{"compound": "Pb8S4Se3Te", "space_group": "P-1, No. 2", "system": "neutral tellurium-on-lead antisite defect (Te_Pb) (site 1 of 4), 32 atoms per supercell, pure elements as reference", "method": "DFT-PBEsol", "formation energy [eV]": 1.9}
{"compound": "(110)-oriented Ca5RhPd4 surface", "space_group": "P4/mmm, No. 123", "system": "d_slab = 7.4 Å", "method": "DFT-PBEsol", "remark": "doubtful", "density of states within about 0.2 eV of the Fermi level [states/eV per atom]": 0.394}
{"compound": "Ti6N5", "space_group": "C2/m", "system": "(110) surface, 12.8 Å film", "method": "PET-MAD-S 1.6 (machine-learned potential)", "surface energy [J/m2]": 2.8}
{"compound": "In7As2Sb5", "space_group": "P1, No. 1", "system": "arsenic-site selenium (Se_As) (site 2 of 2), 1 out of 4", "method": "vdW-DF2", "remark": "doubtful", "substitution energy [eV]": -0.6}
{"compound": "Y2ZnAl", "space_group": "P4/mmm, No. 123", "method": "DFT-PBEsol", "density of states within about 0.4 eV of the Fermi level [states/eV per atom]": 0.658}
{"compound": "IrRhNi2", "space_group": "I-4m2", "method": "DFT (LDA)", "density of states within about 0.2 eV of the Fermi level [states/eV per atom]": 1.309, "mean Fermi velocity [10⁵ m/s]": 2.947}
{"compound": "(100)-oriented CsLiCl2 surface", "space_group": "P4/nmm, No. 129", "system": "d_slab = 12.1 Å", "method": "DFT-r2SCAN", "ionization energy [eV]": 6.5}
{"compound": "Hf6C3N2O", "space_group": "P-1, No. 2", "system": "neutral carbon vacancy (V_C) (site 2 of 2), periodic cell with 36 atoms", "method": "SOGGA", "density of states within about 0.4 eV of the Fermi level [states/eV per atom]": 0.282}
{"compound": "Ta4Cr7Mo", "space_group": "Cmm2", "system": "close pair", "method": "MS2", "remark": "doubtful: it includes the strain energy of another functional's geometry", "interaction energy of the pair (negative for attraction) [eV]": -0.028}
{"compound": "(100)-oriented BaCaSb surface", "space_group": "P4/nmm, No. 129", "system": "d_slab = 12.3 Å", "method": "HSE12s", "remark": "doubtful: it includes the strain energy of another functional's geometry", "surface energy [J/m2]": 0.4}
{"compound": "(101)-oriented Rh4Pt5Zn surface", "space_group": "P4/mmm, No. 123", "system": "d_slab = 5.4 Å", "method": "DFT-PBEsol", "work function [eV]": 5.2}
{"compound": "SrPdSi3", "space_group": "I4mm", "method": "r2SCAN+SOC", "remark": "doubtful: it includes the strain energy of another functional's geometry", "formation energy [eV/atom]": -0.5}
{"compound": "(10-10)-oriented Sc6MnAs2 surface", "space_group": "P-62m, No. 189", "system": "d_slab = 6.2 Å", "method": "r2SCAN+rVV10", "density of states within about 0.2 eV of the Fermi level [states/eV per atom]": 1.144}
{"compound": "(100)-oriented Au8In surface", "space_group": "C2/m, No. 12", "system": "d_slab = 4.3 Å", "method": "DFT-PBEsol", "mean distance to the nearest neighbour [Å]": 2.813, "distance between the film's outermost nuclei [Å]": 2.801, "shortest distance between two atoms [Å]": 2.739}
{"compound": "BaZn2Al", "space_group": "R3m, No. 160", "system": "neutral aluminum-on-zinc antisite defect (Al_Zn) (site 1 of 2), 32 atoms per supercell, pure elements as reference", "method": "DFT-r2SCAN", "formation energy [eV]": 0.0}
{"compound": "V5Ru2", "space_group": "C2/m, No. 12", "method": "DFT-r2SCAN", "volume [Å³/atom]": 13}